{"compound": "PbMgTa2O6", "space_group": "R3", "method": "DFT (PBEsol)", "density [g/cm³]": 9.32, "states at Fermi level [per eV per atom]": 0.23}
{"compound": "lithium zinc thiophosphate (LiZnPS4)", "space_group": "I-4", "method": "optB86b-vdW", "density [g/cm³]": 2.62, "energy above competing phases [meV/atom]": 3}
{"compound": "Li3YN2", "space_group": "P-3m1", "method": "r2SCAN meta-GGA", "density [g/cm³]": 3.87, "energy above competing phases [meV/atom]": 50, "cohesive energy [eV/atom]": 3.97}
{"compound": "NaAlSeS", "space_group": "C2/c", "method": "r2SCAN meta-GGA", "density [g/cm³]": 2.90, "energy above competing phases [meV/atom]": 17, "cohesive energy [eV/atom]": 3.84}